amorphous InGaZnO4 (cooled at 3 K/ps), Zn atom (bonded to 4 O; 3.26 Å from the defect) at interstitial H (charge -1; as a hydroxyl; nearest metals Zn at 2.5 Å, Zn at 2.6 Å, Ga at 2.7 Å, Zn at 2.8 Å and Ga at 3.2 Å)
functional: r2SCAN meta-GGA
remark: such values missed their lab check; a learned potential made the glass; metals trap two of the electrons, and in HSE06 such forms are almost never as stable as charge +1; includes a lasting rearrangement of the glass
nuclear quadrupole coupling constant C_Q of ⁶⁷Zn: 26.4 MHz
EFG tensor asymmetry: 0.52